Calculated properties

Crystal	Symmetry	Case	Functional	E<sub>form</sub> [eV]
platinum tin sulfide (PtSnS)	Pca2<sub>1</sub>	V<sub>Pt</sub><sup>0</sup>, relative to the pure elements, supercell of 24 atoms	DFT-r2SCAN	3.04